Calculated properties

PET-OMat-S (machine-learned potential) predicts that a neutral He interstitial in ordered CaSn$_{0.75}$Ge$_{0.25}$N$_{2}$ (R-3m, #166) (32-atom cell, chemical potentials of the pure elements) has a defect formation energy of 1.7 eV.
r2SCAN+rVV10 gives a neutral Ti vacancy (site 2 of 3) in HfTi3O8 (Cm) (36-atom cell) a net spin moment of the cell of 4 μB and a largest spin moment on one atom of 0.743 μB.
OFR2 gives neutral antisite Ta on the Nb sublattice in TaNbSi$_{3}$C$_{5}$ (P3m1, #156) (40-atom cell, chemical potentials of the pure elements) (remark: doubtful: it includes the strain energy of another functional's geometry) a defect formation energy of -0.1 eV.
DFT-HSE06 predicts that a Ca-for-Mg substitution in MgMoRh$_{2}$ (P4/mmm, #123) (1-in-8 replacement) has a substitution energy of 1.5 eV.
HSE06+D3(BJ) gives a Sb-for-Se substitution (site 4 of 5) in ordered HfS$_{0.75}$Se$_{1.25}$ (P3m1, #156) (1-in-20 replacement) (remark: doubtful: a missing or small moment may come from starting with too little spin, or none) a calculated gap between filled and empty levels of 0.000 eV, a net spin moment of the cell of 0.000 μB and a largest spin moment on one atom of 0.000 μB.
SevenNet-l3i5 (machine-learned potential) gives TaNb3N4O4 (C2) a bulk modulus of 190 GPa.
DFT-HSE06 gives the (110) facet of ordered In$_{0.6}$Ga$_{0.4}$Te (I4/mmm, #139) (6.1 Å slab) a calculated band gap of 0.0 eV.
DFT-PBEsol gives an Y-for-La substitution in La$_{2}$Au$_{2}$Ga (P4/mbm, #127) (1-in-12 replacement) a density of states within about 0.4 eV of the Fermi level of 0.695 states/eV per atom.
r2SCAN+SOC predicts that Zr$_{3}$Sb$_{4}$ (I4/mmm, #139) has a density of states within about 0.4 eV of the Fermi level of 0.469 states/eV per atom.
HSE03 gives 1T-palladium ditelluride a density of states within about 0.4 eV of the Fermi level of 0.378 states/eV per atom.
PBEsol+SOC predicts that Pu4AsP3 (Pm-3m) has a net moment of 2.2 μB per atom.
DFT-HSE06 gives a neutral C interstitial in BaPt2InSn (P-1) (30-atom cell) a density of states within about 0.4 eV of the Fermi level of 0.449 states/eV per atom.
DFT-r2SCAN gives the (010) surface of Ti2HgBr4 (C2/m) (6.9 Å film) a surface energy of 0.2 J/m².
MACE-MPA-0 (machine-learned potential) predicts that Si substituting for Al (next to 9 Al and 3 Mo) in MoAl5 (R-3c) (1 in 40) has a substitution energy of 0.5 eV.
BEEF-vdW predicts that a Te-for-In substitution (site 1 of 2) in indium orthovanadate-I (Te doping level: 25%) has a net spin moment of the cell of 0.994 μB and a largest spin moment on one atom of 0.381 μB.
DFT-r2SCAN predicts that the (11-20) surface of VW2CN2 (P-6m2) (4.3 Å film) has a mean distance to the nearest neighbour of 2.019 Å, a distance between the film's outermost nuclei of 2.689 Å and a shortest distance between two atoms of 1.928 Å.